Calculated properties

Formula & Space group & Theory & Energy relative to the fluorite structure [meV/atom] \\
\hline
HfO2 & P42/nmc & SevenNet-0 (machine-learned potential) & -25.09 \\
tetragonal O2Zr & - & GGA-PBEsol & -21.37 \\